| formula | space group | system | method | result |
|---|---|---|---|---|
| MgSc3Cu2 | P4/mmm | - | DFT-r2SCAN | DOS near EF (about ±0.2 eV) 0.623 states/eV per atom; ħω_p (directional average) 4.175 eV; intraband plasma frequency ωp (E ∥ ab) 4.440 eV; c-axis Drude plasma frequency 3.587 eV; orientationally averaged ρλ figure of merit 13.45 10⁻¹⁶ Ω m²; product of resistivity and electron mean free path in the ab plane 12.43 10⁻¹⁶ Ω m² |
| Ti2Pt2NiCuAl2 | P-4m2 | -1% uniaxial strain along [001] | DFT-r2SCAN | DOS near EF (about ±0.2 eV) 0.596 states/eV per atom; strain energy Es 0.173 meV/atom; uniaxial stress (tension positive) -0.418 GPa |
| Gd2BiO2 | I4/mmm | +1% uniaxial strain along [001] | DFT-r2SCAN | DOS near EF (about ±0.2 eV) 0.127 states/eV per atom; spin polarization ratio near the Fermi energy -3.38 %; maximum site-projected spin moment 6.914 μ_B; strain energy Es 0.617 meV/atom; uniaxial stress (tension positive) 0.977 GPa |
| MgLaZn2Cd | I-4m2 | - | DFT-PBEsol | DOS near EF (about ±0.2 eV) 0.812 states/eV per atom; C11 56.52 GPa; C12 73.84 GPa; C13 51.14 GPa; C33 90.51 GPa; C44 36.09 GPa |
| Mg6GaSn | Amm2 | - | DFT-PBEsol | DOS near EF (about ±0.2 eV) 0.348 states/eV per atom |
| γ-TiCu | P4/nmm | - | DFT-PBEsol | DOS near EF (about ±0.2 eV) 0.603 states/eV per atom; Fermi velocity averaged over the Fermi surface 3.935 10⁵ m/s |
| AgZn2GaO4 | I-42m | - | DFT-PBEsol | DOS near EF (about ±0.2 eV) 0.208 states/eV per atom; arithmetic mean of the Voigt and Reuss shear moduli 22.82 GPa; aggregate Young's modulus Y (VRH) 64.81 GPa; C11 165.6 GPa; C12 137.2 GPa; C13 122.8 GPa |
| CaLiPb | I4/mmm | - | WC | DOS near EF (about ±0.2 eV) 0.640 states/eV per atom |